Q: What does PBE0 give for In7NiSi4F24 (P-42m, No. 111)?
A: The volume is 18.8 Å³ per atom.

Task: estimate the r2SCAN+rVV10 result for In15Cd8PdGe8As32 (I-4, No. 82).
Answer: magnetic moment 0.00 μB per atom

Q: What does r2SCAN meta-GGA give for a Zr3N(10-10) slab (R-3c, No. 167)?
A: The work function is 3.05 eV.

Task: estimate the r2SCAN meta-GGA result for ordered Mg0.5Cd0.5O (R-3m, No. 166).
Answer: binding energy of a hydrogen-like donor 20.4 meV, orbital radius of a hydrogen-like donor 24.3 Å and static permittivity that screens a point charge 14.4

Task: estimate the HSEsol result for Hg12YCs12Sb11Se36 (Cm, No. 8) (nonmagnetic calculation).
Answer: density 5.97 g/cm³

Q: What does r2SCAN+DMFT at 600 K with a fixed double counting give for Ni2Co (Immm, No. 71) (double counting: fixed, kelvin: 600)?
A: The magnetic ions' share of the states at the poorer edge of the gap by DMFT, taken as 0 if there is no gap or a wide band sets it is 0.00 %.

Task: estimate the r2SCAN meta-GGA result for a RhNiAs(211) slab (P4/nmm, No. 129) (nonmagnetic calculation).
Answer: work function 4.83 eV

Q: What does r2SCAN meta-GGA give for D03 WTa3 (Fm-3m, No. 225)?
A: The volume is 17.4 Å³ per atom.

Task: estimate the r2SCAN meta-GGA result for Fe3Co3Ge2 (Pmmm).
Answer: bulk modulus 193 GPa

Q: What does r2SCAN+rVV10 give for La4Ir2I3 (P-3m1)?
A: The formation energy is -1.28 eV per atom.

Task: estimate the HSE06 hybrid DFT result for Ti8PbCa7O24 (I-4m2, No. 119).
Answer: magnetic moment 0.00 μB per atom

Q: What does r2SCAN meta-GGA give for a CaCu5-type Fe5Th(30-31) slab?
A: The surface energy is 2.02 J/m².

Q: What does r2SCAN meta-GGA give for an Au3Mg2(112) slab (I4/mmm, No. 139)?
A: The surface energy is 0.95 J/m².

Task: estimate the r2SCAN+rVV10 result for Sr2Mg5Ag5 (Pmmm).
Answer: bulk modulus 49 GPa

Q: What does r2SCAN meta-GGA give for LaN2 (C2/c, No. 15)?
A: The magnetic moment is 0.00 μB per atom.

Q: What does r2SCAN+rVV10 give for NZP (R-3c, No. 167)?
A: The shear modulus is 49 GPa and the Young's modulus is 126 GPa.

Q: What does r2SCAN meta-GGA give for Nb3AgO8 (Ibam, No. 72)?
A: The density is 6.33 g/cm³, the energy above competing phases is 9 meV/atom and the cohesive energy is 6.29 eV/atom.

Q: What does r2SCAN meta-GGA give for SrCa3Pt (Pbcm)?
A: The calculated band gap is 0.00 eV.

Task: estimate the a search for surface states (r2SCAN) result for double perovskite MgLa2GeO6 (remark: may differ on a face or cut of like energy).
Answer: calculated reach of empty surface states into the gap 0.77 eV, calculated reach of filled surface states into the gap 0.30 eV and calculated part of the gap that surface states fill 1.07 eV

Task: estimate the r2SCAN+rVV10 result for CoTiLiSi (F-43m, No. 216).
Answer: formation energy -0.59 eV per atom

Q: What does r2SCAN meta-GGA give for ordered Ga0.5Al0.5As0.5P0.5 (I212121, No. 24)?
A: The density is 3.90 g/cm³, the energy above competing phases is 19 meV/atom and the cohesive energy is 3.75 eV/atom.

Task: estimate the r2SCAN meta-GGA result for VBe4 (I4/mmm).
Answer: formation energy -0.02 eV per atom

Q: What does r2SCAN meta-GGA give for Zr10Al6O (P-31m)?
A: The largest atomic moment is 0.24 μB, the magnetisation is 0.00 T, the size of the spin polarisation at Fermi level is 0.00 % and the lead of parallel spins over the best other order is -5 meV per magnetic atom.

Q: What does HSE06 hybrid DFT give for Cu3V2O8 (P-1)?
A: The calculated least direct gap is 3.48 eV, the density is 4.21 g/cm³ and the energy above competing phases is 6 meV/atom.
Experimentally, it has a density of 4.5 g/cm³ (mcbirneyite, calculated from X-ray cell).

Task: estimate the r2SCAN meta-GGA result for Ru3NiBa12O28 (P1, No. 1).
Answer: formation energy -1.93 eV per atom

Q: What does r2SCAN meta-GGA give for a W2Ta5(11-20) slab (R-3m, No. 166)?
A: The surface energy is 2.82 J/m².

Q: What does DD-RSH-CAM with spin-orbit coupling give for Cd2Ge2As3P (C2)?
A: The calculated excess of the least direct gap over the band gap by DD-RSH-CAM is 0.00 eV.

Task: estimate the r2SCAN meta-GGA result for a neutral Fe vacancy in FePt2 (I4/mmm) (Fe-rich).
Answer: formation energy 1.71 eV

Task: estimate the r2SCAN meta-GGA result for NiY2Dy (Pnma, No. 62).
Answer: shear modulus 19 GPa and Young's modulus 51 GPa

Task: estimate the r2SCAN+U result for PbNi8Co3(PO4)8 (P1).
Answer: bulk modulus 99 GPa

Q: What does r2SCAN+U give for W2Mn3Ni3Li4O16 (Cm, No. 8)?
A: The density is 5.77 g/cm³ and the energy above competing phases is 40 meV/atom.

Task: estimate the r2SCAN meta-GGA result for an isolated Rh solute atom in RhSc15C8 (P3m1, No. 156) (remark: with the Rh on C).
Answer: heat of solution of the dopant -1.18 eV, heat of solution of the dopant at saturation 1.03 eV, change of volume by one atom of the dopant 6.3 Å³ and binding energy of the dopant with a vacancy -0.91 eV